Simulation summary

We ran r²SCAN on the (100) surface of HgSc16Ge7Se32 [P-43m] and found that its ionization potential (IP) is 4.8 eV.
When the (010) surface of TbTaO4 [P2/c] is calculated with r²SCAN (remark: 4f levels left out), the ionization potential (IP) is 7.8 eV.
When the (0 0 1) surface of tetragonal KLaS₄ [P4/nbm, No. 125] is calculated with r²SCAN+rVV10, the ionization potential (IP) is 1.9 eV.
We ran r²SCAN on the (0 1 0) surface of orthorhombic K₂SrCdSb₂ [Pmc2₁, No. 26] and found that its ionization potential (IP) is 2.0 eV.